Computed values

* GaMe3 adsorbed on dried amorphous SiO2, with strained, exposed Si and 1.4 free OH per nm², coverage 0.69 per nm², intact: rev-vdW-DF2//r²SCAN+rVV10 (remark: the same calculation in r2SCAN+rVV10 missed its lab check; one small patch, and a learned potential made the glass; the surface is metastable, as it has a lower form; at best metastable, as a reacted form is lower in r2SCAN+rVV10) adsorption energy (negative if bound) -0.59 eV
* clean AlN(10-10), band of the bend of NH bonded to three Al (2 modes per cell) at the reacting site after the step N2H4(g) → N2H3* + H* (at two bonded surface atoms (bare Al and bare N)), 1.2 nm² supercell: rev-vdW-DF2 (remark: not checked against measurements; the product may have lower forms) infrared intensity (per cell, field normal to the surface) 5.9 km/mol
* aqueous oxidation of the Si-H bond of SiH(SiH3)2-H (a cluster model of silicon) by H2O2 with F⁻, 3 additional explicit water molecules, 1 M preassociated etchant, stepwise oxidation: ωB97M-V/SMD//B3LYP-D4 (remark: this method missed its lab check; the change with temperature is unreliable) Gibbs energy barrier at 80 °C (largest rise from the reactants or any minimum reached first) 133.3 kJ/mol, log10 of the Eyring rate per bond in s⁻¹ (80 °C, 1 mol/L of preassociated etchant) -6.9
* slab model of the orthorhombic Pca21 Hf0.5Zr0.5O2 (111) surface (free-standing, 5 cation layers), c as the polar axis, Hf layers alternating with Zr layers, each surface carrying 1 adsorbed NH3 per 45 Å²: one-shot HSE06 on r²SCAN+rVV10 orbitals and geometries (remark: not checked against measurements) energy of the crystal that it was cut from relative to the bulk monoclinic (P21/c) phase 66.1 meV per cation
* cristobalite-like germanium diselenide in I-42d, No. 122, substitutional As impurity at the Se site: DFT-HSE06 (remark: not checked against measurements) emission width at 300 K (hole capture at charge -1) 0.28 eV
* iridium in Fm-3m, No. 225, B atoms dispersed at random in the lattice interstices, 12.0 defects per 100 lattice sites: DFT-PBEsol shortest distance from B to the nearest B 2.29 Å, shortest distance from B to the nearest Ir 1.95 Å, shortest distance from Ir to the nearest Ir 2.49 Å
* fragmentation of gaseous Si(O)HBr⁺ to SiHBr⁺ and a neutral O atom: ωB97M-V//ωB97X-D3(BJ) (remark: not checked against measurements; the ion is at best metastable) dissociation energy at 0 K 4.48 eV
* O-site Cl dopant in amorphous InGaZnO (In/Ga/Zn = 3/2/1), Fermi energy at the conduction band edge, ½Cl2 and ½O2 reference states, O site formerly bound to Ga (1.82 Å), Zn (1.88 Å), In (2.14 Å): DD-PBE0 (remark: a learned potential made the glass; not checked against measurements; one site in one model) formation energy (charge +1) 2.42 eV, formation energy (charge -1) 3.70 eV